GaIn₂O₆Sc (space group R3), neutral vacant Sc site (Va_{Sc}), 40-atom cell / HSE06 hybrid DFT / computed widest band gap in the vicinity of the Fermi level: 1.534 eV / computed energy separation between the highest filled and lowest empty states: 1.302 eV / total magnetization of the cell: 3 μB / largest on-site spin moment: 0.629 μB
CaCrO₄ (space group I4₁/amd) / PBEsol+U (remark: doubtful) / reciprocal of the direction-averaged inverse hole effective mass: 4.591 m₀
1T-FeI₂, free-standing 2D crystal, 2 layers / rVV10 / nearest-neighbor distance averaged over all atoms: 2.851 Å / vertical distance between the top and bottom atoms: 10.01 Å / average spacing between adjacent layers: 6.736 Å
AlInSb₂ (space group I4̄2d), (110) surface, 9.0 Å film / PW91 (remark: doubtful: it includes the strain energy of another functional's geometry) / surface energy γ: 0.4 J/m²
phi-AgIn₂, (101) surface, 6.7 Å film / r2SCAN meta-GGA / surface energy γ: 0.6 J/m²
In₄S₂SeTe (space group Cm) / r2SCAN+D3(BJ) / reciprocal of the direction-averaged inverse hole effective mass: 0.312 m₀
cubic CdTe, (110) surface, 4.7 Å film / RPBE / electron affinity (EA): 3.3 eV [measured: CdTe (zinc blende, F-43m): electron affinity = 4.28 eV (300 K)]
MoN (space group P6₃/mmc) / GGA-PBEsol / cell parameter a: 2.831 Å / c: 11.29 Å
MoS₂Se₂V (space group P3m1), As substitutional on Se (As_{Se}) (next to 3 Mo), 1 in 8 / PBE+D3(BJ) / cell parameter a: 3.220 Å / c: 11.97 Å / average distance from the impurity site to the 3 nearest atoms: 2.556 Å / change in cell volume per atom: -1.003 %
GaInN₂ (space group R3̄m), (101̄0) surface, 5.5 Å film / SevenNet-0 (machine-learned potential) / surface energy γ: 0.9 J/m²
γ-GaSe, free-standing 2D crystal, 1 layer / PBE+D3(BJ) / E_f: -0.5 eV atom⁻¹
N₃Sc₂Y (space group Immm) / SevenNet-0 (machine-learned potential) (remark: without LO-TO splitting) / highest Γ-point phonon frequency: 547 cm-1
S₂W (space group P6₃/mmc), free-standing 2D crystal, 2 layers / PBE+D3(BJ) / electron effective mass m*: 0.60 m₀
S₃Sb₄Se₃, free-standing 2D crystal / DFT-LDA / ionization potential (IP): 5.5 eV
AgIn₂Na₃ (space group Fd3̄m), neutral vacant Ag site (Va_{Ag}), 24-atom cell, from the pure elements / r2SCAN meta-GGA / E_form: 0.7 eV
BiC₂Nb (space group R3m) / PBE+D3(BJ) / average volume per atom: 18 A^3/atom
Ba₃In₂O₆ (space group I4/mmm), (101) surface, 4.1 Å film / vdW-DF2 (remark: doubtful: it includes the strain energy of another functional's geometry) / surface energy γ: 0.7 J/m²
Ti2Pt2SiGe (space group P-4m2), neutral Pt-on-Ti antisite (site 1 of 2), 24-atom cell, from the pure elements / SevenNet-0 (machine-learned potential) / E_form: 2.2 eV
w-InN, (112̄0) surface, 9.0 Å film / GGA-PBE / electron affinity (EA): 5.0 eV [measured: InN (P63mc): electron affinity = 5.8 eV (approximate value)]
S₃SeSnTi (space group P3m1), neutral native Sn interstitial (Snᵢ), 24-atom cell, from the pure elements / r2SCAN meta-GGA (remark: doubtful: it includes the strain energy of another functional's geometry) / E_form: 1.3 eV
alpha-cristobalite GeO2 (space group P41212), neutral F interstitial, 24-atom cell / GGA-PBEsol / greatest distance moved by any host atom: 0.580 Å
S₇Sn₄Te (space group P3m1) / r2SCAN+D3(BJ) / density of states within about 0.4 eV of the Fermi energy: 0.123 states/eV per atom
Al₄Ni₃ (space group C2/m), (001) surface, 12.4 Å film / RPBE (remark: doubtful: it includes the strain energy of another functional's geometry) / surface energy γ: 2.0 J/m²
GaO₃Sc (space group R3c), (112̄0) surface, 10.5 Å film / GGA-PBE / nearest-neighbor distance averaged over all atoms: 1.946 Å / distance between the top and bottom atomic planes of the slab: 9.793 Å / shortest interatomic distance: 1.818 Å